GGA-PBEsol gives Co2HfSi2 in I4/mmm (+1.6% uniaxial strain along [001]) a mean transverse strain of -0.447 %.
r²SCAN predicts that Ba3Sn2 in P43212 (-0.5% uniaxial strain along [001]) has a mean transverse strain of 0.139 %.
GGA-PBE predicts that hexagonal NTa$_{2}$ in P-31m, no. 162 (+1.2% uniaxial strain parallel to [0001]) has a mean transverse strain of -0.393 %.
PBE+D3(BJ) gives MoNbS$_{3}$Se in P3m1, no. 156 (+0.5% uniaxial strain parallel to [1-100]) a mean transverse strain of -0.097 %.
GGA-PBEsol gives N$_{3}$NbTa$_{2}$ in P-62m, no. 189 (+1% uniaxial strain parallel to [0001]) a mean transverse strain of -0.213 %.
LDA predicts that AlC$_{5}$Ta$_{3}$Zr in R3m, no. 160 (-1.5% uniaxial strain parallel to [0001]) has a mean transverse strain of 0.340 %.
LDA gives Br$_{2}$CsFPb in P4/mmm, no. 123 (-2.25% uniaxial strain parallel to [110]) a mean transverse strain of 0.919 %.
GGA-PBE predicts that Ge$_{9}$Si$_{6}$Sn in P3m1, no. 156 (+1% uniaxial strain parallel to [0001]) has a mean transverse strain of -0.210 %.
GGA-PBEsol predicts that WZ AlAs (-1.2% uniaxial strain parallel to [11-20]) has a mean transverse strain of 0.302 %.
GGA-PBE gives CaO$_{8}$Pt$_{3}$Sr in R3m, no. 160 (-2.4% uniaxial strain parallel to [11-20]) a mean transverse strain of 0.840 %.
GGA-PBEsol predicts that greenockite (CdS) (-2.4% uniaxial strain parallel to [11-20]) has a mean transverse strain of 0.853 %.
GGA-PBE predicts that InN$_{2}$Sc in P-3m1, no. 164 (+1.2% uniaxial strain parallel to [0001]) has a mean transverse strain of -0.220 %.
PBE+D3(BJ) gives Bi$_{2}$Sb$_{2}$Se$_{3}$Te$_{3}$ in R3m, no. 160 (+1% uniaxial strain parallel to [1-100]) a mean transverse strain of -0.327 %.
GGA-PBE gives NiGa2O4 in R3m (+2.25% uniaxial strain along [0001]) a mean transverse strain of -0.565 %.
GGA-PBE gives HgNPSi in P3m1, no. 156 (+1.5% uniaxial strain parallel to [11-20]) a mean transverse strain of -0.359 %.
r²SCAN gives high quartz (O$_{2}$Si) (+1.5% uniaxial strain parallel to [1-100]) a mean transverse strain of -0.490 %.
GGA-PBE gives WMoCo6 in P-6m2 (+2% uniaxial strain along [0001]) a mean transverse strain of -0.440 %.
GGA-PBE predicts that Mg$_{4}$MnO$_{5}$ in R-3m, no. 166 (-0.8% uniaxial strain parallel to [0001]) has a mean transverse strain of 0.154 %.
PBE+D3(BJ) gives MoSe$_{3}$TeW in P3m1, no. 156 (-3% uniaxial strain parallel to [1-100]) a mean transverse strain of 0.548 %.
r²SCAN predicts that MoNbPt$_{6}$ in P-6m2, no. 187 (-1% uniaxial strain parallel to [0001]) has a mean transverse strain of 0.294 %.
GGA-PBE predicts that AgCuO in Cmme (+2.4% uniaxial strain along [001]) (remark: doubtful) has a mean transverse strain of -0.893 %.
GGA-PBE predicts that CuOsZr$_{2}$ in P4/mmm, no. 123 (+0.8% uniaxial strain parallel to [110]) has a mean transverse strain of -0.281 %.
rev-vdW-DF2 predicts that Mo$_{2}$Se$_{3}$Te$_{5}$W$_{2}$ in P3m1, no. 156 (-1% uniaxial strain parallel to [0001]) has a mean transverse strain of 0.075 %.
PBE+D3(BJ) gives HfTe$_{4}$Ti in P-3m1, no. 164 (-1% uniaxial strain parallel to [11-20]) a mean transverse strain of 0.216 %.
r²SCAN predicts that CaTiMoO6 in P312 (+2% uniaxial strain along [0001]) has a mean transverse strain of -0.304 %.
GGA-PBE gives LaRu$_{3}$Si$_{2}$ in P6/mmm, no. 191 (+3% uniaxial strain parallel to [0001]) a mean transverse strain of -1.099 %.
GGA-PBEsol predicts that layered α-AlLiO$_{2}$ (+1% uniaxial strain parallel to [0001]) has a mean transverse strain of -0.059 %.
GGA-PBEsol predicts that PdCu7In4 in P-3m1 (-0.5% uniaxial strain along [11-20]) has a mean transverse strain of 0.235 %.
GGA-PBEsol predicts that CHfNTi in R-3m, no. 166 (-1% uniaxial strain parallel to [11-20]) has a mean transverse strain of 0.221 %.
GGA-PBE predicts that Ba$_{3}$O$_{9}$TaTi$_{2}$ in P4/mmm, no. 123 (-1% uniaxial strain parallel to [110]) has a mean transverse strain of 0.270 %.
PBE+D3(BJ) predicts that ScSe$_{2}$TaTe$_{2}$ in P3m1, no. 156 (-1% uniaxial strain parallel to [11-20]) has a mean transverse strain of 0.260 %.
LDA gives InNTi$_{2}$ MAX phase (+3% uniaxial strain parallel to [0001]) a mean transverse strain of -0.867 %.